Computed values

When C6F4I2 in P2_1/c, no. 14 (at 1 GPa) is calculated with HSE06+D3, the computed band gap E_g is 4.02 eV.
When Sr2AuGa in R3m, no. 160 is calculated with HSE06, the computed band gap E_g is 0.00 eV.
We ran AM05 on PdNi2Zn in P4/mmm (on the lattice of PdNi2Al) and found that its computed band gap E_g is 0.00 eV.
We ran SCAN0 on FeAsSe in P21/c and found that its computed band gap E_g is 1.87 eV. In experiments on it, the band gap is 0.6 eV (arsenopyrite type, ceramic, thermal gap, from data at 600-900 K, resistivity versus temperature).
We ran PBEsol+DMFT on Co7Pd in P-6m2, no. 187 (-0.5% biaxial strain in the (10-10) plane) and found that its computed band gap E_g is 0.00 eV.
When MgPtNiIn in F-43m, no. 216 (+2% uniaxial strain along [111], other dimensions held) is calculated with PBEsol, the computed band gap E_g is 0.00 eV.
When K2MoOCl5 in I4mm, no. 107 is calculated with HSE06, the computed band gap E_g is 2.62 eV.
We ran vdW-DF-C09 on TiW2 in P6_3/mmc, no. 194 and found that its computed band gap E_g is 0.00 eV.